Computed values

Q: What does hybrid DFT (HSE06) give for a Si dangling bond (backed by three N) near the interface of Si3N4 on the polar faces of GaN (5.1 Å into the amorphous Si3N4 from interface 2, the N face, (000-1), of GaN against Si3N4, total charge +1, reaction: Si-H + H on an anion → bare Si + H2) (remark: one path at one site in one model; the H2 is bound to the site; not checked against measurements)?
A: The forward barrier is 2.10 eV, the reverse barrier is 0.08 eV and the reaction energy (final less initial state) is 2.02 eV.

Task: estimate the DFT (r2SCAN) result for the metal with the most spin at an O vacancy (charge +1) in InGaZnO4 (amorphous) (remark: not checked against measurements; a learned potential made the glass; this method's Ga and In couplings were 30 to 70% too small in two measured radicals; the isotropic part lacks core polarization; such forms are almost never the stable ones; some sites may ionize in a larger cell; some sites ionize in HSE06).
Answer: isotropic ⁶⁹Ga hyperfine coupling (mean over 25 sites where that is Ga) 1702 MHz, isotropic ⁶⁹Ga hyperfine coupling (lowest of 25 sites where that is Ga) 825 MHz, isotropic ⁶⁹Ga hyperfine coupling (highest of 25 sites where that is Ga) 4466 MHz and scatter (1σ) of the isotropic ⁶⁹Ga hyperfine coupling (over 25 sites where that is Ga) 739 MHz

Task: estimate the r²SCAN+rVV10 result for an O atom (in C5MoO5; bonded to C, and to W of the surface; one of 2 alike) of reacted Mo(CO)6 (split into C5MoO5 (on W) and CO (on W)) on bare (110)-oriented tungsten surface (surface concentration Γ = 0.88 nm⁻²) (remark: other products may be lower).
Answer: bond length O-C 1.32 Å, bond length O-W (to the surface) 2.04 Å and height above the adsorbate-free surface's top heavy atom 2.1 Å

Q: What does DFT (r2SCAN) give for cleavage through a sheet of Sn on Si sites in the (111) plane of Si (Fd-3m) (1.95 Sn per nm² or 1 per 4 primitive cells of the plane, neutral cell, cut between atomic planes 2.36 Å apart, with Sn on the relaxed surface after cleaving) (remark: may depend on the slab's thickness; may be a surface state)?
A: The depth of the highest filled level below the vacuum level (of the face with Sn) is 4.76 eV.

Task: estimate the rev-vdW-DF2 result for the reaction Ru(Me-amd)(CO)2* → Ru(CO)2* + Me-amd* on Ru(10-15) (Me-amd: N,N'-dimethylacetamidinate) (remark: this method puts whole depositions too far uphill).
Answer: reaction energy (each species adsorbed separately) -0.21 eV

Task: estimate the PBE0-D3(BJ)/SMD//B3LYP-D4 with no outer waters result for the aqueous conversion of [Pb(C6H5O7)(H2O)2]⁻ (roughly square pyramidal, singlet, ligand bound by 1 alcohol OH and 2 carboxyl O, protonated at coordinated alcohol O) to [Pb(C6H5O7)(H2O)]⁻ (seesaw, singlet, ligand bound by 1 alcohol OH and 2 carboxyl O, protonated at coordinated alcohol O) (balanced by liquid water; ligand, in any protonation state: citrate) (remark: not checked against measurements).
Answer: standard Gibbs energy change at 25 °C -4.9 kJ/mol

Task: estimate the harmonic transition-state theory on RPBE//rev-vdW-DF2 result for the reaction Ti(CH3)Cl3* + SiH3* → Ti(CH3)Cl2* + SiH3Cl* on Si-terminated C49-TiSi2(021) (axes a < c < b) (remark: the surface itself rearranges; the barrier may be too low, as DFT didn't follow the whole path; DFT didn't follow the whole path).
Answer: log10 of the backward rate constant in s⁻¹ (300 °C, per site at unit coverages) 1.7

Task: estimate the DD-RSH-CAM result for the point defect As_Cd in wurtzite cadmium(II) selenide (No. 186) (remark: a charge may not be stable).
Answer: emission width at 300 K (electron capture at charge +2) 0.35 eV